DFT results

PBE predicts that TmCoP (Pnma) has a formation enthalpy of -1.05 eV atom⁻¹.
PET-OMAD-S (machine-learned potential) predicts that monoclinic In₃B₃P₄As₂ (#8) has a formation enthalpy of 0.12 eV atom⁻¹.
LDA gives wurtzite SiGe (P63mc) a formation enthalpy of 0.03 eV atom⁻¹.
r2SCAN gives rhombohedral Li₂TaNbO₆ (#146) (remark: doubtful: it includes the strain energy of another functional's geometry) a formation enthalpy of -2.87 eV atom⁻¹.
PET-OMAD-S (machine-learned potential) gives trigonal Hf₄Se₃S₅ (#156) (remark: doubtful: it includes the strain energy of another functional's geometry) a formation enthalpy of -1.50 eV atom⁻¹.
MACE-MPA-0 (machine-learned potential) gives GaAlO3 (R3) a formation enthalpy of -2.51 eV atom⁻¹.
PET-OMat-S (machine-learned potential) predicts that hexagonal Ge₃C (#186) has a formation enthalpy of 0.55 eV atom⁻¹.
LDA predicts that orthorhombic AlB₂N₃ (#63) (remark: doubtful: it includes the strain energy of another functional's geometry) has a formation enthalpy of -1.22 eV atom⁻¹.
PBE gives orthorhombic MnFe₂Co₈Ni (#35) a formation enthalpy of 0.04 eV atom⁻¹.
PET-OMAD-S (machine-learned potential) gives trigonal Pb₆S₅Se (#164) a formation enthalpy of -0.55 eV atom⁻¹.
PET-OMat-S (machine-learned potential) gives HgMgSe2 (P3m1) a formation enthalpy of -0.71 eV atom⁻¹.
PET-OMat-S (machine-learned potential) predicts that monoclinic VSiC₂ (#6) has a formation enthalpy of -0.09 eV atom⁻¹.
PBE predicts that trigonal BiNbS₂Se₂ (#156) (remark: doubtful: it includes the strain energy of another functional's geometry) has a formation enthalpy of -0.36 eV atom⁻¹.
PBE+U gives CaNiV3O10 (P-1) a formation enthalpy of -2.21 eV atom⁻¹.
SevenNet-0 (machine-learned potential) gives trigonal Cu₂AlGaSe₄ (#164) a formation enthalpy of -0.35 eV atom⁻¹.
MACE-MPA-0 (machine-learned potential) gives rhombohedral Cd₅S₃Se₂ (#160) a formation enthalpy of -0.63 eV atom⁻¹.